[AM05] CsCl-type MoTa (remark: doubtful): average Fermi velocity = 8.029 10⁵ m/s
[GGA-PBE] hexagonal close-packed rhenium, +1.5% biaxial strain in the (10-10) plane (remark: doubtful): average Fermi velocity = 4.935 10⁵ m/s